{"compound": "SrAuIn2Ge", "space_group": "I4mm", "method": "DFT (r2SCAN)", "lowest optical phonon at the zone centre (negative if imaginary) [cm⁻¹]": 52.45}
{"compound": "K3CuAg2C6", "space_group": "C2/m", "method": "DFT (r2SCAN)", "hole mass (harmonic mean over directions) [m_e]": 1.204, "highest zone-centre vibration of the computed cell [cm⁻¹]": 2010, "energy of mixing from KCuC2 and KAgC2 in the P4/mmm structure [meV/atom]": 1.108}
{"compound": "ordered Cd0.25Hg0.25Zn0.5S", "space_group": "Cm", "system": "+0.75% strain applied along the [010] axis", "method": "evGW0@r2SCAN", "computed band gap [eV]": 2.20}
{"compound": "W3N2", "space_group": "R-3m", "method": "RPA@r2SCAN", "formation energy [eV/atom]": 0.10}
{"compound": "Zr3Pd2Zn", "space_group": "P4mm", "method": "DFT (r2SCAN)", "resistivity times mean free path, ρλ (along c) [10⁻¹⁶ Ω m²]": 45.45}
{"compound": "Sn2CGe", "space_group": "P3m1", "method": "DFT (r2SCAN)", "density [g/cm³]": 6.083, "mean distance to the nearest neighbour [Å]": 2.341, "lattice constant a [Å]": 3.925, "lattice constant c [Å]": 19.77, "mean distance from the Sn site to its first shell of neighbours [Å]": 2.372}
{"compound": "ordered SrPb2Sb1.5As0.5", "space_group": "Cm", "method": "DFT-PBEsol", "volume [Å³/atom]": 32.7}
{"compound": "HfWNb2C4", "space_group": "Pmmm", "method": "DFT-PBEsol", "bulk modulus [GPa]": 319}
{"compound": "In2SnTe5", "space_group": "P1", "method": "HISS", "remark": "doubtful", "hole mass (harmonic mean over directions) [m_e]": 0.464}
{"compound": "Rh2ZnAl", "space_group": "P4/mmm", "method": "MS-PBEl", "computed band gap [eV]": 0.00}
{"compound": "KLiS", "space_group": "P63/mmc", "method": "HSE03", "computed smallest direct gap [eV]": 3.564}
{"compound": "CsLiZnTe2", "space_group": "P3m1", "method": "hybrid DFT (HSE06)", "computed band gap [eV]": 1.62}